According to HISS, a peroxide O-O bond arising from self-trapping of holes (net charge +2) in amorphous In-Ga-Zn-O with [In]:[Ga]:[Zn] = 5:1:3 (within a few angstroms of a valence-band-edge oxygen atom, originally with zinc neighbors at 1.90, 1.94 and 1.95 Å and one indium at 2.64 Å) (remark: a learned potential made the glass; not checked against measurements, and a related check on crystals missed; a single hole may be bound too weakly; one site in one model) has an effective correlation energy U of -0.64 eV.
According to DFT (LDA), La-substituted anatase TiO2 with 2 La on the Ti sublattice and 1 vacancy on the O sublattice per 12 f.u. (stress-free P1 cell, most stable atomic arrangement found, axes from the ideal anatase lattice (a ≤ b), evaluated for a single domain at 0 K with strain clamped) (remark: the same calculation in r2SCAN+rVV10 missed its lab check; the anatase cell is partly reconstructed) has a permittivity between fields of ±1 MV/cm (along a) of 28.1, a polarization induced by 1 MV/cm (along a, in the stiffer sense) of 2.39 μC/cm², an energy density stored at 1 MV/cm (along a, in the stiffer sense) of 1.20 J/cm³, a polarization induced by 1 MV/cm (along a, in the softer sense) of 2.41 μC/cm² and an energy density stored at 1 MV/cm (along a, in the softer sense) of 1.21 J/cm³.
According to r2SCAN-D4//ωB97X-D3(BJ), the gas-phase dissociative ionization e⁻ + AlH(NHtBu) → AlH⁺ + NHtBu + 2 e⁻ (remark: not checked against measurements) has a thermochemical threshold energy at 0 K of 10.98 eV.
According to r2SCAN+rVV10, wurtzite GaN with Y on 8.33% of the cation sites ((0001) film at 0% biaxial strain, one quasi-random Ga44Y4N48 cell) (remark: not checked against measurements) has an electromechanical coupling kt² of 3.6 %.
At the rev-vdW-DF2 on r2SCAN+rVV10 geometries level, the reaction Si-C + NH3 → Si-NH2 + H-C of one molecule with one Si-C bond in hydrogenated a-SiCN containing 39 atom % H (Si36N22C28H54 supercell) (attack on Si bonded to 1 N and 3 C, cleaving one 1.96 Å bond to C that carries 1 H and 3 Si, at 102°, 111° and 121° to that bond, site chosen for low TS energy) (remark: the same calculation in r2SCAN+rVV10 missed its lab check on reaction energies; the glass is a bond-switching model) shows a reaction energy (from the free gas and the empty glass, negative if favourable) of -0.59 eV.
According to PBE0-D3(BJ)//ωB97X-D3(BJ), the BH2(OH2) + H⁻ channel of DEA to gaseous BH3(OH2) (remark: not checked against measurements) has a thermochemical threshold energy at 0 K of 3.62 eV.
At the PBE0-D3(BJ)//ωB97X-D3(BJ) level, the reaction (CF3)2C=CH2(g) + e⁻ → (CF3)2CCH⁻(g) + H(g) (parent molecule: hexafluoroisobutene) (remark: not checked against measurements) shows a thermochemical threshold energy at 0 K of 2.52 eV.
At the ωB97M-V//ωB97X-D3(BJ) level, dissociative ionization of gaseous SeHCl into SeH + Cl⁺ + 2 e⁻ by electron impact (remark: not checked against measurements) shows a thermochemical threshold energy at 0 K of 15.48 eV.